* PrMo<sub>2</sub>Si<sub>2</sub>C [P4/mmm, no. 123]: r²SCAN bulk modulus 179 GPa
* Nb<sub>3</sub>VMo<sub>8</sub> [Immm, no. 71]: r²SCAN bulk modulus 241 GPa